Calculated properties

Calculations on the reaction Cl(g) → Cl(surface) on Cl-adsorbed NiSi(010) (0.9 atoms/nm² on the bare surface, Pnma setting with b shortest) (1.13 nm² supercell) with rev-vdW-DF2//r²SCAN+rVV10 (remark: not checked against measurements; the starting surface has a lower form) yield a cumulative average reaction energy up to this coverage, starting from zero of -3.75 eV.
With RPBE//r²SCAN+rVV10, we obtain for the reaction OH(surface) + HCl(g) → Cl(surface) + H2O(g) on rearranged model of amorphous InGaZnO4 with OH termination in which chlorine replaces 6.9 OH groups per square nanometer (1.16 nm² supercell) (remark: not checked against measurements; a rebuilt layer, which a real surface needn't reach; one patch of a glass that a learned potential made) a cumulative average reaction energy up to this coverage, starting from zero of -0.29 eV and a mean reaction energy between 5.2 nm⁻² and this coverage of 0.21 eV.
With r²SCAN+rVV10, we obtain for the reaction OH(surface) + HBr(g) → Br(surface) + H2O(g) on hydroxylated monoclinic HfO2 (-111) slab, 2.3 terminal OH and 2.3 bridging OH per nm², 0.8 OH per nm² replaced by Br (1.31 nm² supercell) (remark: not checked against measurements) a cumulative average reaction energy up to this coverage, starting from zero of -0.67 eV.
With RPBE//r²SCAN+rVV10, we obtain for the reaction HCl(g) → HCl(surface, split or whole) on initially bare InP(110), after adsorbing 6.1 HCl per nm² (1.47 nm² cell) (remark: r2SCAN+rVV10 missed its lab check on metals; a rebuilt layer, which a real surface needn't reach) a cumulative average reaction energy up to this coverage, starting from zero of -0.81 eV and a mean reaction energy between 4.1 nm⁻² and this coverage of -0.21 eV.